baddeleyite-type HfO2, Cu replacing Hf (CuHf), net spin 1 μB at charge -2 and 0 μB at charge -3; DD-r2SCAN (remark: the host also self-traps holes; such values missed their lab check); luminescence band width at 0 K for capture of a hole by the defect with charge -3 0.53 eV
α-quartz SiO2 in P3221, Ir on Si's site, net spin 2 μB at charge -1 and 1 μB at charge -2; HISS (remark: such values missed their lab check); luminescence band width at 0 K for capture of a hole by the defect with charge -2 0.57 eV
β-Si3N4 in P63/m, Bi on Si's site, net spin 1 μB at charge 0 and 0 μB at charge -1, in a metastable form at charge 0; HISS (remark: it has rearranged away from the named sites; one charge is never the lowest (negative U); such values missed their lab check); emission FWHM at 0 K for electron capture in charge state 0 0.69 eV; luminescence band width at 0 K for capture of a hole by the defect with charge -1 0.67 eV
Si, complex of substitutional Bi and substitutional Zn (BiSi–ZnSi), net spin 1 μB at charge 0 and 0 μB at charge -1; HISS (remark: such values missed their lab check); emission FWHM at 0 K for electron capture in charge state 0 0.17 eV